First-principles data

Crystal & Space group & Functional & Result \\
\hline
C$_7$H$_{16}$AgB$_{11}$N$_4$ & P$\bar{1}$ & r²SCAN+rVV10 & Bader volume averaged over Ag sites 22.4 Å³; Bader volume averaged over B sites 6.2 Å³; Bader volume averaged over C sites 9.6 Å³; Bader volume averaged over N sites 20.4 Å³; Bader volume averaged over H sites 9.0 Å³ \\
SnTaY & P4/nmm & r2SCAN & Bader volume averaged over Y sites 17.6 Å³; Bader volume averaged over Ta sites 20.6 Å³; Bader volume averaged over Sn sites 33.2 Å³ \\
C$_{16}$H$_{16}$N$_2$O$_4$Se & C2/c & r²SCAN+rVV10 & Bader volume averaged over C sites 9.4 Å³; Bader volume averaged over H sites 5.6 Å³; Bader volume averaged over O sites 17.9 Å³; Bader volume averaged over N sites 13.9 Å³; Bader volume averaged over Se sites 27.8 Å³ \\
Sr7Al10 & R-3m & r2SCAN & Bader volume averaged over Sr sites 22.7 Å³; Bader volume averaged over Al sites 31.0 Å³ \\
NaY(BH4)4 & C2221 & r2SCAN & Bader volume averaged over Na sites 10.3 Å³; Bader volume averaged over Y sites 13.7 Å³; Bader volume averaged over B sites 4.0 Å³; Bader volume averaged over H sites 11.3 Å³ \\
CH$_5$Br$_3$SZn & P1 & r²SCAN+rVV10 & Bader volume averaged over Zn sites 13.4 Å³; Bader volume averaged over C sites 11.4 Å³; Bader volume averaged over H sites 5.9 Å³; Bader volume averaged over S sites 22.2 Å³; Bader volume averaged over Br sites 37.8 Å³ \\
MnO$_9$S$_3$ & Cc & r²SCAN+U & Bader volume averaged over Mn sites 11.0 Å³; Bader volume averaged over S sites 7.5 Å³; Bader volume averaged over O sites 16.9 Å³ \\
C$_8$H$_{11}$BO$_4$ & P$\bar{1}$ & r²SCAN+rVV10 & Bader volume averaged over C sites 10.1 Å³; Bader volume averaged over H sites 5.5 Å³; Bader volume averaged over B sites 1.9 Å³; Bader volume averaged over O sites 15.2 Å³ \\
Bi$_8$Ca$_4$Ni$_3$ & P$\bar{4}$m2 & r²SCAN+rVV10 & Bader volume averaged over Ca sites 14.7 Å³; Bader volume averaged over Ni sites 16.8 Å³; Bader volume averaged over Bi sites 35.7 Å³ \\
MgTeO3 & Pnma & r2SCAN & Bader volume averaged over Mg sites 4.9 Å³; Bader volume averaged over Te sites 14.7 Å³; Bader volume averaged over O sites 13.7 Å³ \\
CoIr$_2$La$_8$ & C2/m & r2SCAN & Bader volume averaged over La sites 32.8 Å³; Bader volume averaged over Co sites 27.5 Å³; Bader volume averaged over Ir sites 35.7 Å³ \\
InLa$_6$Si$_2$ & Immm & r2SCAN & Bader volume averaged over La sites 30.2 Å³; Bader volume averaged over In sites 44.2 Å³; Bader volume averaged over Si sites 29.1 Å³ \\
NiRuV$_6$ & Pm$\bar{3}$ & r2SCAN & Bader volume averaged over V sites 11.1 Å³; Bader volume averaged over Ni sites 16.2 Å³; Bader volume averaged over Ru sites 20.5 Å³ \\
B$_3$PdPt$_6$ & P1 & r2SCAN & Bader volume averaged over Pd sites 15.6 Å³; Bader volume averaged over Pt sites 17.2 Å³; Bader volume averaged over B sites 5.8 Å³ \\
Na$_3$Pb$_2$S$_6$U & C2/m & r2SCAN & Bader volume averaged over Na sites 9.8 Å³; Bader volume averaged over Pb sites 24.4 Å³; Bader volume averaged over U sites 18.6 Å³; Bader volume averaged over S sites 32.6 Å³ \\
Na$_2$PaSb$_2$Se$_6$ & C2/m & r²SCAN+rVV10 & Bader volume averaged over Na sites 9.7 Å³; Bader volume averaged over Pa sites 21.6 Å³; Bader volume averaged over Sb sites 22.0 Å³; Bader volume averaged over Se sites 36.6 Å³ \\
AuCHf$_3$N & P$\bar{3}$m1 & r2SCAN & Bader volume averaged over Hf sites 12.3 Å³; Bader volume averaged over Au sites 25.5 Å³; Bader volume averaged over C sites 13.8 Å³; Bader volume averaged over N sites 12.3 Å³ \\
Ba$_3$S$_4$Sr & Cmmm & r²SCAN+rVV10 & Bader volume averaged over Ba sites 27.3 Å³; Bader volume averaged over Sr sites 20.1 Å³; Bader volume averaged over S sites 37.1 Å³ \\
Rb$_2$TbTe$_4$Tm & P2/m & r²SCAN+rVV10 & Bader volume averaged over Rb sites 29.5 Å³; Bader volume averaged over Tb sites 18.4 Å³; Bader volume averaged over Tm sites 16.8 Å³; Bader volume averaged over Te sites 49.1 Å³ \\
CaGa$_4$Pt$_6$ & P$\bar{6}$m2 & r2SCAN & Bader volume averaged over Ca sites 13.1 Å³; Bader volume averaged over Pt sites 20.2 Å³; Bader volume averaged over Ga sites 11.6 Å³ \\
AlPSi & P3m1 & r2SCAN & Bader volume averaged over Al sites 6.6 Å³; Bader volume averaged over Si sites 21.4 Å³; Bader volume averaged over P sites 33.6 Å³ \\
CeK$_3$Pu$_3$Se$_8$ & R$\bar{3}$m & r²SCAN+rVV10 & Bader volume averaged over K sites 22.1 Å³; Bader volume averaged over Ce sites 20.2 Å³; Bader volume averaged over Pu sites 21.4 Å³; Bader volume averaged over Se sites 39.5 Å³ \\
AgAu$_2$BaZn$_2$ & P$\bar{3}$m1 & r2SCAN & Bader volume averaged over Ba sites 27.7 Å³; Bader volume averaged over Ag sites 18.3 Å³; Bader volume averaged over Au sites 27.7 Å³; Bader volume averaged over Zn sites 15.6 Å³ \\
Nb$_2$S$_6$V & C2/m & r²SCAN+rVV10 & Bader volume averaged over Nb sites 11.8 Å³; Bader volume averaged over V sites 9.4 Å³; Bader volume averaged over S sites 24.3 Å³ \\